DFT results

With GFN1-xTB (tight binding), we obtain for Si3C [P3m1] (at 6 GPa) a density of states N(E) averaged over approximately EF ± 0.4 eV of 0.264 states/eV per atom.
Calculations on Ti5VAl2C4 [P3m1] with r2SCAN yield a density of states N(E) averaged over approximately EF ± 0.4 eV of 0.345 states/eV per atom.
Calculations on CuPb₂As₃ [Cc] (under biaxial strain of -1.5% in the (010) plane) with HSE06 yield a density of states N(E) averaged over approximately EF ± 0.4 eV of 0.109 states/eV per atom, an elastic strain energy of 3.997 meV/atom and a direction-averaged in-plane stress σip (positive for tension) of -1.520 GPa.
With PBEsol, we obtain for Fe₂Al [P-3m1] a density of states N(E) averaged over approximately EF ± 0.4 eV of 0.616 states/eV per atom, a spin polarization near the Fermi level of -8.84 % and a max. atomic spin moment ms of 2.139 μ_B.